DFT results

Task: estimate the r²SCAN+rVV10 result for an I atom (bonded to C, and to 3 Mo of the surface) of intact adsorbed EtI on pristine Mo(110) (surface coverage 0.89 nm⁻²) (remark: at best metastable, as a reacted form is lower).
Answer: I-C bond distance 2.32 angstrom, closest I–Mo contact distance to the surface 2.80 angstrom, d_max(I–Mo_surf) 3.29 angstrom and height above the topmost non-hydrogen atom of the adsorbate-free surface 2.4 angstrom